First-principles data

Ba<sub>6</sub>Sr<sub>20</sub>MgO<sub>26</sub> [Cm, #8]
functional: r²SCAN
net magnetic moment μ: 0.00 Bohr magnetons per atom

Ca3La2Te2O12 [P21/c]
functional: r²SCAN
compression modulus: 101 GPa

NiPt<sub>2</sub>Cu [P4/mmm, #123]
functional: r²SCAN
G: 80 GPa
Young's modulus (Y): 214 GPa

Cs<sub>3</sub>SiB<sub>11</sub>H<sub>2</sub> [C2/m, #12]
functional: HSE
calculated E<sub>gap</sub>: 1.26 eV

Y2Si2O7 [P-1]
functional: r2SCAN+rVV10
compression modulus: 87 GPa
experiment: Y2Si2O7 (γ, P21/c): bulk modulus = 112 GPa (ceramic)

Ni<sub>3</sub>InN (130) surface [Cmcm, #63]
functional: BEEF-vdW, on RPBE's structures
E<sub>ads</sub>(H) from BEEF-vdW: -0.43 eV

CuNi<sub>14</sub>CoTh<sub>16</sub>N<sub>32</sub> [I4, #79]
functional: r²SCAN
remark: the magnetic order is undecided
net magnetic moment μ: 0.04 Bohr magnetons per atom

FePd8 [I4/mmm]
functional: r²SCAN
largest site-resolved magnetic moment: 3.60 Bohr magnetons
magnetisation μ<sub>0M</sub>: 0.56 T
abs((N_↑ − N_↓)/(N_↑ + N_↓)) at E<sub>F</sub>: 64 %
energy by which FM order is favored over the best competing order: 108 meV per magnetic atom

ZrN [R-3m, #166]
functional: r²SCAN
G: 162 GPa
Young's modulus (Y): 403 GPa
experiment: ZrN (NaCl type, Fm-3m): shear modulus = 159 GPa; ZrN (fcc, Fm-3m): Young's modulus = 510 GPa

Mg26SnSe27 [F-43m]
functional: HSEsol
ΔH<sub>f</sub>: -1.35 eV atom⁻¹

Mn3Fe2Si3 [P63/mcm]
functional: r²SCAN
G: 90 GPa
Young's modulus (Y): 228 GPa

MgCuTeSe₃O₁₀ [P1, #1]
functional: r2SCAN+rVV10
crystal density: 4.69 g/cm3
formation energy with respect to competing phases: 38 meV atom⁻¹
cohesive energy (E<sub>coh</sub>): 3.98 eV atom⁻¹

Ca<sub>2</sub>Hf<sub>2</sub>ZrC<sub>3</sub>O<sub>2</sub> [I4/mmm, #139]
functional: r²SCAN
crystal density: 7.55 g/cm3
formation energy with respect to competing phases: 113 meV atom⁻¹
cohesive energy (E<sub>coh</sub>): 6.92 eV atom⁻¹
Fermi-level density of states: 0.09 per eV per atom

Pr2ZrS5 [Pnma]
functional: r2SCAN+rVV10
V/N: 21.6 Å³ per atom

Ba<sub>2</sub>PdH<sub>4</sub> (10-2) surface [P2<sub>1</sub>/c, #14]
functional: r2SCAN+rVV10
surface energy σ: 0.59 J/m^2

Ca6RhCu5As6 [P-62m], (11-22) surface
functional: r²SCAN
remark: on the RhCu2As3 side of (11−22), C next to Ca and Rh, H to Rh
dissociative adsorption barrier of gas-phase CH<sub>4</sub> (r2SCAN): 0.21 eV
E<sub>a</sub>(CH<sub>4</sub>* dissociation, r2SCAN): 0.41 eV
transition-state (TS) energy for CH<sub>4</sub> splitting at the r2SCAN level: 0.21 eV